Calculated properties

Formula & System & Theory & Remark & Result \\
\hline
amorphous SiO$_{2}$ with a surface OH density of 4.1 nm⁻² & band of the bend of OH bonded to Si (mixed with the motion of the slab's own bonds; Si-O stretch of OH bonded to Si; one mode per cell) at the reacting site after the step O-H* + SiH2I2 → O-SiH2I* + HI, 1.5 nm² per periodic cell & PBEsol & such values missed their lab check in r2SCAN+rVV10; one small patch, and a learned potential made the glass; the product may have lower forms & wave number (harmonic) 944 cm^-1 \\
Si-I & pair made of B on a lattice site and C at an interstitial site (B$_{Si}$–C$_{i}$), charge 0, C2v symmetry, local vibrational mode: the 3rd highest of 4, an asymmetric Si-B-Si stretch & RPBE at r²SCAN's lattice & - & harmonic wavenumber for a supercell of 64 lattice sites with single-k-point sampling 671 cm^-1 \\